[r2SCAN+rVV10] CdC12N2H10Br2 (space group P-1): number of electrons in occupied 2p states per N atom = 3.6, mean energy of the filled nitrogen 2p states measured from the valence band edge = -4.32 eV, number of electrons in occupied 1s states per H atom = 0.7, mean energy of the filled hydrogen 1s states measured from the valence band edge = -5.89 eV, number of electrons in occupied 4d states per Cd atom = 10, mean energy of the filled cadmium 4d states measured from the valence band edge = -6.81 eV
[r2SCAN] Zr8Te2S (space group C2/m): number of electrons in occupied 3p states per S atom = 4.4, normalized first moment of the occupied S 3p projected density of states about E_F = -5.90 eV
[r2SCAN] intermetallic Ti2Pd2InBi (space group I-42d): number of electrons in occupied 5p states per In atom = 2.6, mean energy of the filled indium 5p states measured from the valence band edge = -2.06 eV, number of electrons in occupied 6s states per Bi atom = 1.7, mean energy of the filled bismuth 6s states measured from the valence band edge = -11.60 eV, number of electrons in occupied 6p states per Bi atom = 3.7, mean energy of the filled bismuth 6p states measured from the valence band edge = -3.26 eV
[r2SCAN] Na6OCl4 (space group R-3c): number of electrons in occupied 2p states per O atom = 5.5, mean energy of the filled oxygen 2p states measured from the valence band edge = -0.34 eV, number of electrons in occupied 3p states per Cl atom = 5.8, mean energy of the filled chlorine 3p states measured from the valence band edge = -3.78 eV
[r2SCAN+rVV10] C22H28N2O4 (space group P-1): number of electrons in occupied 2p states per C atom = 2.8, mean energy of the filled carbon 2p states measured from the valence band edge = -5.32 eV, number of electrons in occupied 1s states per H atom = 0.7, mean energy of the filled hydrogen 1s states measured from the valence band edge = -5.76 eV, number of electrons in occupied 2p states per O atom = 4.5, mean energy of the filled oxygen 2p states measured from the valence band edge = -4.94 eV
[r2SCAN+rVV10] C34H8Cu4F20 (space group P-1): number of electrons in occupied 3d states per Cu atom = 9.7, mean energy of the filled copper 3d states measured from the valence band edge = -1.58 eV, number of electrons in occupied 2p states per C atom = 2.5, mean energy of the filled carbon 2p states measured from the valence band edge = -5.87 eV, number of electrons in occupied 1s states per H atom = 0.7, mean energy of the filled hydrogen 1s states measured from the valence band edge = -6.51 eV
[r2SCAN+rVV10] C15H11NO3S (space group P-1): number of electrons in occupied 2p states per C atom = 2.7, mean energy of the filled carbon 2p states measured from the valence band edge = -4.99 eV, number of electrons in occupied 1s states per H atom = 0.7, mean energy of the filled hydrogen 1s states measured from the valence band edge = -5.59 eV, number of electrons in occupied 2p states per O atom = 4.4, mean energy of the filled oxygen 2p states measured from the valence band edge = -4.03 eV
[r2SCAN] intermetallic CoPt12Sn3 (space group P4/mmm): number of electrons in occupied 3d states per Co atom = 7.5, normalized first moment of the occupied Co 3d projected density of states about E_F = -3.11 eV, number of electrons in occupied 5d states per Pt atom = 9.0, normalized first moment of the occupied Pt 5d projected density of states about E_F = -3.45 eV, number of electrons in occupied 5s states per Sn atom = 1.4, normalized first moment of the occupied Sn 5s projected density of states about E_F = -8.18 eV
[r2SCAN] intermetallic MgHfPt (space group P4/nmm): number of electrons in occupied 5d states per Hf atom = 3.0, normalized first moment of the occupied Hf 5d projected density of states about E_F = -2.82 eV, number of electrons in occupied 5d states per Pt atom = 9.0, normalized first moment of the occupied Pt 5d projected density of states about E_F = -4.23 eV
[r2SCAN] Ca2O2F5 (space group Cmmm): number of electrons in occupied 2p states per O atom = 3.4, mean energy of the filled oxygen 2p states measured from the valence band edge = -7.04 eV, number of electrons in occupied 2p states per F atom = 5.7, mean energy of the filled fluorine 2p states measured from the valence band edge = -1.24 eV
[r2SCAN+rVV10] AgCuInGaSe4 (space group I-4): number of electrons in occupied 4d states per Ag atom = 9.8, mean energy of the filled silver 4d states measured from the valence band edge = -3.63 eV, number of electrons in occupied 3d states per Cu atom = 9.8, mean energy of the filled copper 3d states measured from the valence band edge = -1.67 eV, number of electrons in occupied 5s states per In atom = 1.0, mean energy of the filled indium 5s states measured from the valence band edge = -6.57 eV
[r2SCAN] barium yttrium technetium oxide Ba3Y2TcO9 (space group P-3m1): number of electrons in occupied 5p states per Ba atom = 5.9, normalized first moment of the occupied Ba 5p projected density of states about E_F = -12.30 eV, number of electrons in occupied 4d states per Y atom = 1.3, normalized first moment of the occupied Y 4d projected density of states about E_F = -3.15 eV, number of electrons in occupied 4d states per Tc atom = 4.3, normalized first moment of the occupied Tc 4d projected density of states about E_F = -5.59 eV
[r2SCAN+U] thallium nickel oxide Tl2NiO4 (space group Ima2): number of electrons in occupied 2p states per O atom = 5.0, mean energy of the filled oxygen 2p states measured from the valence band edge = -2.42 eV
[r2SCAN+rVV10] C21H14BrNO (space group P-1): number of electrons in occupied 2p states per N atom = 3.6, mean energy of the filled nitrogen 2p states measured from the valence band edge = -3.74 eV, number of electrons in occupied 4p states per Br atom = 5.0, mean energy of the filled bromine 4p states measured from the valence band edge = -3.29 eV
[r2SCAN] Y3IrO6 (space group R-3): number of electrons in occupied 4d states per Y atom = 1.2, mean energy of the filled yttrium 4d states measured from the valence band edge = -4.60 eV, number of electrons in occupied 5d states per Ir atom = 7.1, mean energy of the filled iridium 5d states measured from the valence band edge = -2.64 eV, number of electrons in occupied 2p states per O atom = 4.9, mean energy of the filled oxygen 2p states measured from the valence band edge = -4.19 eV
[r2SCAN+rVV10] strontium manganese zirconium selenide Sr2MnZrSe5 (space group Cmc21): number of electrons in occupied 3d states per Mn atom = 5.4, mean energy of the filled manganese 3d states measured from the valence band edge = -2.46 eV, number of electrons in occupied 4d states per Zr atom = 2.6, number of electrons in occupied 4p states per Se atom = 5.0, mean energy of the filled selenium 4p states measured from the valence band edge = -2.27 eV
[r2SCAN] Sc3PtAl3Si2 (space group P-62m): number of electrons in occupied 3p states per Si atom = 3.2, normalized first moment of the occupied Si 3p projected density of states about E_F = -3.53 eV
[r2SCAN] magnesium cobalt boride Mg3Co7B2 (space group R-3m): number of electrons in occupied 3d states per Co atom = 7.8, normalized first moment of the occupied Co 3d projected density of states about E_F = -2.70 eV, number of electrons in occupied 2p states per B atom = 2.9, normalized first moment of the occupied B 2p projected density of states about E_F = -4.43 eV
[r2SCAN+rVV10] C12H10Cl2N2S2 (space group P21/c): number of electrons in occupied 2p states per C atom = 2.7, mean energy of the filled carbon 2p states measured from the valence band edge = -5.10 eV, number of electrons in occupied 1s states per H atom = 0.7, mean energy of the filled hydrogen 1s states measured from the valence band edge = -5.83 eV, number of electrons in occupied 2p states per N atom = 3.6, mean energy of the filled nitrogen 2p states measured from the valence band edge = -3.12 eV
[r2SCAN] intermetallic Sc3Ru4In (space group R-3m): number of electrons in occupied 3d states per Sc atom = 1.8, normalized first moment of the occupied Sc 3d projected density of states about E_F = -1.84 eV, number of electrons in occupied 4d states per Ru atom = 7.5, normalized first moment of the occupied Ru 4d projected density of states about E_F = -1.66 eV, number of electrons in occupied 5s states per In atom = 1.1, normalized first moment of the occupied In 5s projected density of states about E_F = -6.41 eV
[r2SCAN] PdRaTeO6 (space group P312): number of electrons in occupied 4d states per Pd atom = 7.9, mean energy of the filled palladium 4d states measured from the valence band edge = -3.42 eV, number of electrons in occupied 5s states per Te atom = 0.7, mean energy of the filled tellurium 5s states measured from the valence band edge = -9.41 eV, number of electrons in occupied 5p states per Te atom = 1.2, mean energy of the filled tellurium 5p states measured from the valence band edge = -5.31 eV
[r2SCAN+rVV10] cesium silver protactinium telluride Cs2Ag2PaTe4 (space group C2/m): number of electrons in occupied 5p states per Cs atom = 6.0, mean energy of the filled cesium 5p states measured from the valence band edge = -9.28 eV, number of electrons in occupied 4d states per Ag atom = 9.9, mean energy of the filled silver 4d states measured from the valence band edge = -4.34 eV, number of electrons in occupied 6d states per Pa atom = 2.5, number of electrons in occupied 5f states per Pa atom = 1.9
[r2SCAN] AcGeRuO6 (space group P-31c): number of electrons in occupied 4p states per Ge atom = 0.9, mean energy of the filled germanium 4p states measured from the valence band edge = -4.86 eV, number of electrons in occupied 4d states per Ru atom = 5.5, mean energy of the filled ruthenium 4d states measured from the valence band edge = -3.99 eV, number of electrons in occupied 2p states per O atom = 4.8, mean energy of the filled oxygen 2p states measured from the valence band edge = -2.92 eV
[r2SCAN] intermetallic BaAu2In2 (space group I4/mmm): number of electrons in occupied 5p states per In atom = 2.3, normalized first moment of the occupied In 5p projected density of states about E_F = -3.00 eV